formula  symmetry  system  theory  remark  result
the bcc Mo(110) / about 10 Å of melt-quenched Ta2ON / bcc Mo(110) junction  -  the lowest in energy of 3 small samples, listed from the bottom up, close-packed rows parallel  r²SCAN  a learned potential made the glass; the film is partly ordered  average Bader charge per N atom in the interlayer -1.67 e; average Bader charge per Ta atom in the interlayer 1.47 e; average Bader charge per O atom in the interlayer -1.30 e
the gas-phase ion-pair formation e⁻ + HfCl4(CO) → HfCl4⁻ + CO⁺ + e⁻  -  -  ωB97M-V//ωB97X-D3(BJ)  not checked against measurements  thermochemical threshold E_th(0 K) 13.27 eV
monoclinic (P21/c) ZrO₂ with Gd on 6.25% and Si on 3.12% of cation sites and compensating vacancies on 1.56% of O sites  -  fully relaxed, single Zr₂₉Gd₂SiO₆₃ SQS  LDA  not checked against measurements  shortest lattice parameter of the pseudocubic cell 5.112 Å; median of the three pseudocubic lattice parameters 5.173 Å; longest pseudocubic lattice constant 5.285 Å
low-density amorphous InGaZnO₄ (4.75 g/cm³)  -  O atom (bonded to 2 In and 2 Zn at 2.00 to 2.23 Å), quenched, defect-free, sample ID 6  r2SCAN with semicore states  such values missed their lab check; a learned potential made the glass  ¹⁷O NMR quadrupolar coupling parameter C_Q -2.52 MHz
gas-phase reaction AlMe2(NEtMe) → AlMe2(NHMe) + C2H4  -  -  CCSD(T)//PBE0-D3(BJ)  not checked against measurements  enthalpy change of the reaction at 298 K 72.3 kJ mol⁻¹
O-site Cl in amorphous Ga-Zn mixed oxide ([Ga]:[Zn] = 1:1)  -  O site originally coordinated by two Ga (1.83, 1.88 Å) and one Zn (1.99 Å), Fermi level at the CBM, referenced to ½Cl₂ and ½O₂  HISS  a learned potential made the glass; not checked against measurements; one site in one model; includes a lasting rearrangement of the glass  defect formation energy, q = +1 3.12 eV
adsorbate-free Mo(110) against non-crystalline Si₃N₄ with 4.3 NH₂ and 4.3 NH per square nanometre  -  initial uptake of MoCl5 after the inhibitor benzaldehyde (100 Pa; a layer with a one-molecule gap in each cell wherever it stays), P_prec = 10 Pa  transition-state theory on optB88-vdW//r2SCAN+rVV10 (no better than guessing on published processes)  r2SCAN+rVV10 missed its lab check on sticking probabilities; first steps on ideal surfaces, not a film's selectivity; one patch of a glass that a learned potential made; the slab has a lower form; this approach missed its lab check on selectivity; uptake on Mo(110) may be too high; uptake on Si3N4 may be too high  log10 uptake rate on Mo(110) minus log10 uptake rate on Si₃N₄ at 250 °C 0.0; log10 uptake rate on Mo(110) minus log10 uptake rate on Si₃N₄ at 400 °C 0.0; log10 uptake rate on Mo(110) minus log10 uptake rate on Si₃N₄ at 550 °C 0.4
a-In–Ga–Zn–O with cation ratio In:Ga:Zn = 10:1:1  -  O atom (bonded to 2 In and 1 Zn; to 3 In and 1 Zn without the defect; 1.49 Å from the defect) at an O vacancy holding two H (charge +2; as one H on metal and a hydroxyl; the missing O was bonded to 3 In and 1 Zn; nearest metals In at 1.9 Å, In at 2.3 Å, Zn at 2.6 Å, In at 2.8 Å and In at 3.4 Å)  r²SCAN  such values missed their lab check; a learned potential made the glass  ¹⁷O NMR quadrupolar coupling parameter C_Q 2.68 MHz; quadrupolar asymmetry parameter η_Q 0.24
clean m-ZrO₂(-111)  -  surface O atom (bonded to 2 Zr, and to Hf of the adsorbate; 0.1 Å above the adsorbate-free surface's top heavy atom) beside intact adsorbed Hf(NMe2)4, adsorption density 0.75 nm⁻²  r2SCAN ΔSCF on r2SCAN+rVV10 geometries  its lab check passed, but had no case like this  O 1s core-electron binding energy (CEBE) from the adsorbate-free substrate's vacuum level on a scale anchored to one measured line 534.57 eV; O 1s binding energy shift relative to the substrate peak -0.57 eV; initial-state term of ΔE_B(O 1s) relative to the substrate line -0.62 eV; final-state contribution to the O 1s core-level shift relative to the substrate peak 0.05 eV
rhodium metal (Rh)  No. 225  bound vacancy–oxygen pair, O coordination: 3 Rh, incl. E_f(vacancy), O source: H₂O, H₂ released  r²SCAN  not checked against measurements  dissolution energy neglecting zero-point vibrations 3.80 eV; solution energy E_sol including zero-point energy 3.58 eV
vacant O site near the boundary between non-crystalline HfO₂ and non-crystalline InGaZn₄O₇  -  z = 5.1 Å into a-InGaZn₄O₇ (z = 0 at interface 2), bonding neighbors: 2 Ga, 2 Zn  HSE  one site in one model; one charge is only metastable; the glass itself may hold the carrier; the defect moves or rebonds away from this site; a lower structure may be missing; this method missed its lab check  E(+2/0) − E_V, with E_V of amorphous InGaZn₄O₇ 3.07 eV; energy from the +2/0 transition level up to the amorphous InGaZn₄O₇ CBM -0.59 eV; E(+2/0) − E_V, with E_V of amorphous HfO₂ 3.10 eV; energy from the +2/0 transition level up to the amorphous HfO₂ CBM 2.46 eV
free-standing (110) slab of polar orthorhombic (Pca21) HfO₂ with 8 cation layers  -  polar c axis, 2 O replaced with F (2 F per O) on each face of a 36 Å² surface cell  r2SCAN+rVV10  not checked against measurements  E_surf (mean of both faces, relative to the crystal and free HF and H2O at 0 K) -0.31 J/m^2; relative energy ΔE with the bulk m-phase (P21/c) and isolated HF and H₂O at 0 K as reference states -42.3 meV per cation; relative energy of the parent bulk polymorph, referenced to bulk monoclinic P21/c 44.8 meV per cation; substitution energy per O replaced with 2 F, relative to the clean slab, with HF as reactant and H₂O as by-product (negative if exothermic) -2.709 eV; vacuum-level difference ΔE_vac between the two sides (absolute value) 0.01 eV; ΔIP vs. bare film (bulk VBM reference, mean of both surfaces) 3.49 eV
CH₄ adsorbed on bare hexagonal La₂O₃(0001)  -  associative (non-dissociative) adsorption at 0.83 nm⁻²  RPBE-D3//r2SCAN+rVV10  -  E_ads (negative for stable adsorption) -0.18 eV
the gas-phase dissociative electron attachment e⁻ + ZnCl2(C2H4) → ZnCl2⁻ + C2H4  -  -  B2GP-PLYP-D3(BJ)//ωB97X-D3(BJ)  not checked against measurements  thermochemical threshold E_th(0 K) -0.75 eV
gas-phase dissociative electron attachment e⁻ + Si(nBu)F3 → Si(nBu)F2 + F⁻  -  -  PBE0-D3(BJ)//ωB97X-D3(BJ)  not checked against measurements  thermochemical threshold E_th(0 K) 3.56 eV
copper (Cu)  No. 225  unsupported (111) film with a thickness of 0.62 nm, made, conduction along [10-1] at 300 K, 3 atomic planes thick  PBEsol on rescaled r2SCAN geometries  not checked against measurements  G_ball/W 10.5 G₀/nm; ballistic conductance per unit area 1.32 ×10¹⁵ S/m²; ballistic G/A as a fraction of the bulk value 1.11; ratio of electrical conductivity to that of the bulk for a common constant relaxation time 1.05